compound & space group & method & result \\
\hline
orthorhombic Ca2Ga2O5 & Ima2 & r2SCAN meta-GGA & longest distance from Ca to its first shell of neighbours 2.563 Å \\
rhombohedral BaFeSb2O6 & R3 & DFT (PBEsol) & energy of formation -1.63 eV per atom \\